Calculated properties

crystal & symmetry & functional & slope of the HSE06 band gap with the logarithm of the volume [eV] & HSE06 gap's slope with pressure [meV per GPa] \\
\hline
I10 In6 Pb1 & P3̄1c & HSE06, on r2SCAN+rVV10's cells & 4.89 & -275.6 \\